Q: What does r2SCAN meta-GGA give for tetragonal YAg4Zn2 in I4/mmm, tetragonal?
A: The optical dielectric constant (real part, 633 nm) is -12 and the ε″(633 nm) is 14.

Q: What does r2SCAN meta-GGA give for hexagonal ScRhSn in P6_3/mmc, hexagonal?
A: The optical dielectric constant (real part, 633 nm) is 1.3 and the ε″(633 nm) is 15.

Q: What does r2SCAN meta-GGA give for rhombohedral Sc4Zr3TaN8 in R-3m, rhombohedral?
A: The optical dielectric constant (real part, 633 nm) is -7.3 and the ε″(633 nm) is 1.9.

Task: estimate the r2SCAN meta-GGA result for Ti2Ni4Zn3 in C2/m.
Answer: optical dielectric constant (real part, 633 nm) 6.1 and ε″(633 nm) 25

Task: estimate the r2SCAN meta-GGA result for orthorhombic Ta2NiB2 in Immm, orthorhombic.
Answer: optical dielectric constant (real part, 633 nm) 2.6 and ε″(633 nm) 18

Q: What does r2SCAN meta-GGA give for trigonal Ag3Zn4Ga2 in P3m1, trigonal?
A: The optical dielectric constant (real part, 633 nm) is -26 and the ε″(633 nm) is 23.

Q: What does r2SCAN meta-GGA give for trigonal BaLaPt2Zn2 in P-3m1, trigonal?
A: The optical dielectric constant (real part, 633 nm) is -9.1 and the ε″(633 nm) is 13.

Task: estimate the r2SCAN meta-GGA result for tetragonal ScRh4CuAl2 in P4/mmm, tetragonal.
Answer: optical dielectric constant (real part, 633 nm) 6.5 and ε″(633 nm) 20

Q: What does r2SCAN meta-GGA give for hexagonal Zr2CrB6 in P6/mmm, hexagonal?
A: The optical dielectric constant (real part, 633 nm) is 5.8 and the ε″(633 nm) is 16.

Q: What does r2SCAN meta-GGA give for orthorhombic Ti3CuO in Cmcm, orthorhombic?
A: The optical dielectric constant (real part, 633 nm) is -1.7 and the ε″(633 nm) is 22.

Q: What does r2SCAN meta-GGA give for hexagonal BaSr2In6 in P6/mmm, hexagonal?
A: The optical dielectric constant (real part, 633 nm) is -5.4 and the ε″(633 nm) is 14.

Task: estimate the r2SCAN meta-GGA result for tetragonal FeRuRh2 in I4/mmm, tetragonal.
Answer: optical dielectric constant (real part, 633 nm) -28 and ε″(633 nm) 51

Q: What does r2SCAN meta-GGA give for cubic TiNiCuGa in F-43m, cubic?
A: The optical dielectric constant (real part, 633 nm) is 6.5 and the ε″(633 nm) is 13.

Task: estimate the r2SCAN meta-GGA result for orthorhombic Ta2Nb3B6 in Cmmm, orthorhombic.
Answer: optical dielectric constant (real part, 633 nm) -0.74 and ε″(633 nm) 20

Task: estimate the r2SCAN+rVV10 result for Tl3AsPo3 in R3m.
Answer: optical dielectric constant (real part, 633 nm) 14 and ε″(633 nm) 16

Task: estimate the r2SCAN meta-GGA result for tetragonal LaNiPdGa2 in P4/nmm, tetragonal.
Answer: optical dielectric constant (real part, 633 nm) -7.7 and ε″(633 nm) 14

Task: estimate the r2SCAN meta-GGA result for orthorhombic ZrPd6In5 in Immm, orthorhombic.
Answer: optical dielectric constant (real part, 633 nm) -6.0 and ε″(633 nm) 17

Q: What does r2SCAN+rVV10 give for monoclinic GaZr2Te4 in P2/m, monoclinic?
A: The optical dielectric constant (real part, 633 nm) is 4.7 and the ε″(633 nm) is 6.5.

Task: estimate the r2SCAN meta-GGA result for cubic Sc4RhAl12 in Im-3m, cubic.
Answer: optical dielectric constant (real part, 633 nm) 3.1 and ε″(633 nm) 26

Task: estimate the r2SCAN meta-GGA result for MgNbCo2 in Fm-3m.
Answer: optical dielectric constant (real part, 633 nm) 9.6 and ε″(633 nm) 31

Q: What does r2SCAN meta-GGA give for tetragonal SrGaAl in P4/nmm, tetragonal?
A: The optical dielectric constant (real part, 633 nm) is 13 and the ε″(633 nm) is 31.

Q: What does r2SCAN meta-GGA give for hexagonal SrAg4Al6 in P-6m2, hexagonal?
A: The optical dielectric constant (real part, 633 nm) is -14 and the ε″(633 nm) is 23.

Task: estimate the r2SCAN meta-GGA result for orthorhombic CaRhPdAl5 in Imm2, orthorhombic.
Answer: optical dielectric constant (real part, 633 nm) -7.2 and ε″(633 nm) 15

Task: estimate the r2SCAN meta-GGA result for hexagonal BaMg6Au4 in P-6m2, hexagonal.
Answer: optical dielectric constant (real part, 633 nm) -12 and ε″(633 nm) 17

Task: estimate the r2SCAN meta-GGA result for hexagonal Hf6RuSi2 in P-62m, hexagonal.
Answer: optical dielectric constant (real part, 633 nm) -0.52 and ε″(633 nm) 20

Task: estimate the r2SCAN meta-GGA result for Nb10Sn7 in P-31m.
Answer: optical dielectric constant (real part, 633 nm) 2.3 and ε″(633 nm) 20

Q: What does r2SCAN meta-GGA give for cubic SrAu4Sb in F-43m, cubic?
A: The optical dielectric constant (real part, 633 nm) is -0.03 and the ε″(633 nm) is 23.

Q: What does r2SCAN meta-GGA give for tetragonal LuCuAs2 in P4/nmm, tetragonal?
A: The optical dielectric constant (real part, 633 nm) is 3.0 and the ε″(633 nm) is 14.

Task: estimate the r2SCAN meta-GGA result for orthorhombic CaCuZn in Imm2, orthorhombic.
Answer: optical dielectric constant (real part, 633 nm) -13 and ε″(633 nm) 17

Task: estimate the r2SCAN meta-GGA result for orthorhombic Ca2InSi in Amm2, orthorhombic.
Answer: optical dielectric constant (real part, 633 nm) 5.2 and ε″(633 nm) 22

Q: What does r2SCAN meta-GGA give for cubic TiMnCoPt in F-43m, cubic?
A: The optical dielectric constant (real part, 633 nm) is 19 and the ε″(633 nm) is 30.

Task: estimate the r2SCAN meta-GGA result for Pd3PtSn in Pnma.
Answer: optical dielectric constant (real part, 633 nm) -9.7 and ε″(633 nm) 24